HSE06 hybrid DFT gives an Au interstitial defect (Au<sub>i</sub>) in α-gallium nitride (charge 0, spin 1/2, about C1 symmetry, nucleus: Ga with 2 N at 1.90 to 1.91 Å, 1 Au at 2.29 Å and 3 Ga at 2.50 to 2.72 Å, part of the defect and with the most spin) (remark: the isotropic part lacks core polarization) a ⁶⁹Ga A-tensor eigenvalue of least magnitude of 2889 MHz, a ⁶⁹Ga principal hyperfine coupling constant (second largest in magnitude) of 2891 MHz and a ⁶⁹Ga principal hyperfine coupling constant (largest in magnitude) of 3164 MHz.